Formula; Symmetry; Functional; Result
MoPd5Au4; P4/mmm; r²SCAN; "average volume of molybdenum atoms by Bader partitioning 13.8 Å3; average volume of palladium atoms by Bader partitioning 15.3 Å3; average volume of gold atoms by Bader partitioning 17.2 Å3"
CsKLiI3; Cmcm; r2SCAN+rVV10; "average volume of cesium atoms by Bader partitioning 42.1 Å3; average volume of potassium atoms by Bader partitioning 21.8 Å3; average volume of lithium atoms by Bader partitioning 4.3 Å3; average volume of iodine atoms by Bader partitioning 61.5 Å3"
La3ON2; P-3m1; r²SCAN; "average volume of lanthanum atoms by Bader partitioning 20.3 Å3; average volume of nitrogen atoms by Bader partitioning 16.4 Å3; average volume of oxygen atoms by Bader partitioning 14.8 Å3"
Ba5H4S2; R-3m; r2SCAN+rVV10; "average volume of barium atoms by Bader partitioning 32.6 Å3; average volume of hydrogen atoms by Bader partitioning 16.5 Å3; average volume of sulfur atoms by Bader partitioning 37.0 Å3"
MgCrF6; R-3; r2SCAN+U; "average volume of magnesium atoms by Bader partitioning 4.5 Å3; average volume of chromium atoms by Bader partitioning 6.3 Å3; average volume of fluorine atoms by Bader partitioning 14.2 Å3"
TaV2W2; R-3m; r²SCAN; "average volume of tantalum atoms by Bader partitioning 15.6 Å3; average volume of vanadium atoms by Bader partitioning 11.1 Å3; average volume of tungsten atoms by Bader partitioning 19.4 Å3"
C16H14MnN8; P2_1/c; r2SCAN+rVV10; "average volume of manganese atoms by Bader partitioning 9.9 Å3; average volume of carbon atoms by Bader partitioning 9.7 Å3; average volume of nitrogen atoms by Bader partitioning 18.0 Å3; average volume of hydrogen atoms by Bader partitioning 6.6 Å3"
La8Rh2IrPt; P2/m; r²SCAN; "average volume of lanthanum atoms by Bader partitioning 31.5 Å3; average volume of rhodium atoms by Bader partitioning 37.1 Å3; average volume of iridium atoms by Bader partitioning 39.2 Å3; average volume of platinum atoms by Bader partitioning 40.2 Å3"
BaCa2Al9; R-3m; r²SCAN; "average volume of barium atoms by Bader partitioning 25.5 Å3; average volume of calcium atoms by Bader partitioning 14.8 Å3; average volume of aluminum atoms by Bader partitioning 22.3 Å3"
ZrP2Se7; Fddd; r2SCAN+rVV10; "average volume of zirconium atoms by Bader partitioning 13.7 Å3; average volume of phosphorus atoms by Bader partitioning 14.8 Å3; average volume of selenium atoms by Bader partitioning 31.1 Å3"
Li4MnAlO6; C2; r2SCAN+U; "average volume of lithium atoms by Bader partitioning 2.8 Å3; average volume of manganese atoms by Bader partitioning 6.4 Å3; average volume of aluminum atoms by Bader partitioning 3.1 Å3; average volume of oxygen atoms by Bader partitioning 12.8 Å3"
Eu6RuO12; R-3; r²SCAN; "average volume of europium atoms by Bader partitioning 15.0 Å3; average volume of ruthenium atoms by Bader partitioning 10.1 Å3; average volume of oxygen atoms by Bader partitioning 13.9 Å3"
LaRuGeO; P4/nmm; r2SCAN+rVV10; "average volume of lanthanum atoms by Bader partitioning 19.8 Å3; average volume of ruthenium atoms by Bader partitioning 19.5 Å3; average volume of germanium atoms by Bader partitioning 20.1 Å3; average volume of oxygen atoms by Bader partitioning 14.1 Å3"
Cr2RhPt; Pmm2; r²SCAN; "average volume of chromium atoms by Bader partitioning 10.3 Å3; average volume of rhodium atoms by Bader partitioning 16.8 Å3; average volume of platinum atoms by Bader partitioning 18.6 Å3"
Mg3Pt2Ge2; Pbcm; r²SCAN; "average volume of magnesium atoms by Bader partitioning 6.2 Å3; average volume of platinum atoms by Bader partitioning 29.5 Å3; average volume of germanium atoms by Bader partitioning 23.5 Å3"
Mn2GaC; R3m; r²SCAN; "average volume of manganese atoms by Bader partitioning 10.0 Å3; average volume of gallium atoms by Bader partitioning 16.0 Å3; average volume of carbon atoms by Bader partitioning 9.3 Å3"
Zr6BiSb; Pm-3; r²SCAN; "average volume of zirconium atoms by Bader partitioning 19.7 Å3; average volume of bismuth atoms by Bader partitioning 31.1 Å3; average volume of antimony atoms by Bader partitioning 31.0 Å3"
ZrIr6Zn5; Cmmm; r²SCAN; "average volume of zirconium atoms by Bader partitioning 11.0 Å3; average volume of iridium atoms by Bader partitioning 18.3 Å3; average volume of zinc atoms by Bader partitioning 9.9 Å3"
AgSb2F11; I4/mcm; r²SCAN; "average volume of silver atoms by Bader partitioning 20.5 Å3; average volume of antimony atoms by Bader partitioning 8.3 Å3; average volume of fluorine atoms by Bader partitioning 15.1 Å3"
Na2AgHgF8; P-1; r²SCAN; "average volume of sodium atoms by Bader partitioning 8.2 Å3; average volume of silver atoms by Bader partitioning 14.1 Å3; average volume of mercury atoms by Bader partitioning 16.2 Å3; average volume of fluorine atoms by Bader partitioning 14.6 Å3"
Ti3Se; P4_2/n; r²SCAN; "average volume of titanium atoms by Bader partitioning 14.2 Å3; average volume of selenium atoms by Bader partitioning 22.2 Å3"
C12H9ClN2O4S; Cc; r2SCAN+rVV10; "average volume of carbon atoms by Bader partitioning 10.5 Å3; average volume of hydrogen atoms by Bader partitioning 5.8 Å3; average volume of oxygen atoms by Bader partitioning 17.2 Å3; average volume of nitrogen atoms by Bader partitioning 10.2 Å3; average volume of sulfur atoms by Bader partitioning 5.6 Å3; average volume of chlorine atoms by Bader partitioning 29.8 Å3"
Sc6Ni2In; Immm; r²SCAN; "average volume of scandium atoms by Bader partitioning 15.3 Å3; average volume of nickel atoms by Bader partitioning 26.3 Å3; average volume of indium atoms by Bader partitioning 39.9 Å3"
ZrTa3Co2; Fmm2; r²SCAN; "average volume of zirconium atoms by Bader partitioning 13.9 Å3; average volume of tantalum atoms by Bader partitioning 17.2 Å3; average volume of cobalt atoms by Bader partitioning 14.9 Å3"